Simulation summary

Compound & Space group & System & Theory & Remark & Result \\
\hline
SiO2 & - & film with its surfaces parallel to the (10-10) planes, t ≈ 7 Å, outermost O atoms replaced with S & PBEsol & - & electron affinity 5.2 eV \\
Cd5STe4 & R3m & (11-20) surface, 6.9 Å film & SCAN & doubtful: it includes the strain energy of another functional's geometry & surface formation energy 0.3 J m⁻² \\
WTeS & C2/m & - & HSE06 & - & calculated direct band gap 1.566 eV \\
TiB & Pnma & C_B, site fraction 1/16 & PBE & - & ΔE_sub 0.3 eV \\